Simulation summary

AlTlSi3O8 in P-1 / r²SCAN / V_zz(Tl): -6.64 ×10²¹ V/m² / EFG asymmetry parameter η at the Tl site: 0.87 / V_zz(Al): -0.74 ×10²¹ V/m² / EFG asymmetry parameter η at the Al site: 0.66 / Al quadrupolar coupling magnitude: 2.62 MHz / highest-frequency Al NQR line: 0.733 MHz
GaCoTb in Pnma / r²SCAN / V_zz(Co): 3.99 ×10²¹ V/m² / EFG asymmetry parameter η at the Co site: 0.08 / Co quadrupolar coupling magnitude: 40.5 MHz / highest-frequency Co NQR line: 8.67 MHz / V_zz(Ga): -6.65 ×10²¹ V/m² / EFG asymmetry parameter η at the Ga site: 0.58
Cs2TeSe8 in P-1 / r2SCAN+rVV10 / V_zz(Cs): -3.03 ×10²¹ V/m² / EFG asymmetry parameter η at the Cs site: 0.26 / Cs quadrupolar coupling magnitude: 0.252 MHz / highest-frequency Cs NQR line: 0.054 MHz / V_zz(Te): -102 ×10²¹ V/m² / EFG asymmetry parameter η at the Te site: 0.08
FrZnH3 in P21/c / r²SCAN / V_zz(Fr): -9.82 ×10²¹ V/m² / EFG asymmetry parameter η at the Fr site: 0.55 / V_zz(Zn): 10.5 ×10²¹ V/m² / EFG asymmetry parameter η at the Zn site: 0.72 / Zn quadrupolar coupling magnitude: 31.0 MHz / highest-frequency Zn NQR line: 8.59 MHz
GaLa3N in Cmcm / r2SCAN+rVV10 / V_zz(Ga): 7.57 ×10²¹ V/m² / EFG asymmetry parameter η at the Ga site: 0.63 / Ga quadrupolar coupling magnitude: 31.3 MHz / highest-frequency Ga NQR line: 16.6 MHz / V_zz(N): 0.62 ×10²¹ V/m² / EFG asymmetry parameter η at the N site: 0.05
Pt3Ta in P6_3/mmc / r²SCAN / V_zz(Ta): -11.7 ×10²¹ V/m² / EFG asymmetry parameter η at the Ta site: 0.00 / Ta quadrupolar coupling magnitude: 898 MHz / highest-frequency Ta NQR line: 193 MHz
orthorhombic tungsten hexafluoride / r2SCAN+rVV10 / V_zz(W): 0.84 ×10²¹ V/m² / EFG asymmetry parameter η at the W site: 0.28
Sr2Au3Sn4Bi in P-4m2 / r²SCAN / V_zz(Sr): 1.96 ×10²¹ V/m² / EFG asymmetry parameter η at the Sr site: 0.77 / Sr quadrupolar coupling magnitude: 14.5 MHz / highest-frequency Sr NQR line: 2.29 MHz / V_zz(Bi): -37.2 ×10²¹ V/m² / EFG asymmetry parameter η at the Bi site: 0.00
AlV3C in Pnma / r²SCAN / V_zz(Al): -1.47 ×10²¹ V/m² / EFG asymmetry parameter η at the Al site: 0.02 / Al quadrupolar coupling magnitude: 5.22 MHz / highest-frequency Al NQR line: 1.57 MHz / V_zz(C): 0.75 ×10²¹ V/m² / EFG asymmetry parameter η at the C site: 0.73
Ag4CuPd4 in I4/mmm / r²SCAN / V_zz(Pd): 1.49 ×10²¹ V/m² / EFG asymmetry parameter η at the Pd site: 0.48 / Pd quadrupolar coupling magnitude: 23.8 MHz / highest-frequency Pd NQR line: 6.85 MHz / V_zz(Cu): 1.43 ×10²¹ V/m² / EFG asymmetry parameter η at the Cu site: 0.00
Sn5Ga2Ba5 in C2/m / r²SCAN / V_zz(Ga): 6.44 ×10²¹ V/m² / EFG asymmetry parameter η at the Ga site: 0.04 / Ga quadrupolar coupling magnitude: 26.6 MHz / highest-frequency Ga NQR line: 13.3 MHz
Cs3HICl in P2_1/m / r2SCAN+rVV10 / V_zz(H): 0.012 ×10²¹ V/m² / EFG asymmetry parameter η at the H site: 0.24 / H quadrupolar coupling magnitude: 0.0008 MHz / highest-frequency H NQR line: 0.0007 MHz / V_zz(I): -1.64 ×10²¹ V/m² / EFG asymmetry parameter η at the I site: 0.36